Ba4TaP4 (space group P42/nmc) by r2SCAN+rVV10 -> shear modulus μ 17.5 GPa, tensile modulus 46.4 GPa, Poisson's ratio 0.32, mass density 4.92 g cm⁻³, hydrostatic bulk modulus 43.9 GPa, AU 1.3
Sc3RhGa3Si2 (space group P-62m) by r²SCAN -> Sc 3d orbital occupancy per atom 1.9, EF-referenced center of mass of the occupied Sc 3d partial DOS -2.43 eV, Rh 4d orbital occupancy per atom 8.4, EF-referenced center of mass of the occupied Rh 4d partial DOS -3.08 eV, Ga 4s orbital occupancy per atom 1.0, EF-referenced center of mass of the occupied Ga 4s partial DOS -7.59 eV
Ti3InC2 MAX phase by r²SCAN -> free-carrier plasma frequency 3.47 eV, root mean square (RMS) electron velocity on the Fermi surface 4.69 ×10⁵ m/s, ρ0λ product 19.8 ×10⁻¹⁶ Ω m², minimum unscreened plasma frequency 2.03 eV, maximum Drude plasma frequency 4.00 eV, resistivity scaling figure of merit ρλ for the best axis 15.1 ×10⁻¹⁶ Ω m²
Y2Ni4ZnGa3 (space group P-4m2) by r²SCAN -> mean net atomic charge of Y from Bader analysis 1.75 e, mean net atomic charge of Ni from Bader analysis -0.69 e, mean net atomic charge of Zn from Bader analysis -0.10 e, mean net atomic charge of Ga from Bader analysis -0.22 e
AgZr2S4 (space group Fd-3m) by r²SCAN -> Ag 4d orbital occupancy per atom 9.8, EF-referenced center of mass of the occupied Ag 4d partial DOS -4.64 eV, Zr 4d orbital occupancy per atom 2.7, S 3p orbital occupancy per atom 4.7, EF-referenced center of mass of the occupied S 3p partial DOS -4.41 eV
CdVF6 (space group P-1) by r2SCAN+U -> mean net atomic charge of Cd from Bader analysis 1.58 e, mean net atomic charge of V from Bader analysis 2.46 e, mean net atomic charge of F from Bader analysis -0.67 e
Bi5O7F (space group C2/m) by r2SCAN+rVV10 -> enthalpy of formation -1.43 eV atom⁻¹
CaAuGa3 (space group Cmcm) by r²SCAN -> C_abs/V of a small sphere in water (400–700 nm) 16 μm²/μm³, C_abs/V of a small sphere in water (700–1350 nm) 5.7 μm²/μm³
TiRhSn (space group Cm) by r²SCAN -> electron effective mass 3.20 mₑ
Mg2Pd5Cu (space group Pbam) by r²SCAN -> Bader volume averaged over Mg sites 5.3 Å3, Bader volume averaged over Pd sites 19.1 Å3, Bader volume averaged over Cu sites 12.1 Å3
CrCo2Ir (space group Ama2) by r²SCAN -> density of states at the Fermi level 0.62 per eV per atom
BaPd3Au9 (space group C2/m) by r²SCAN -> R(450 nm) 48 %, R(550 nm) 50 %, R(633 nm) 55 %, R(650 nm) 55 %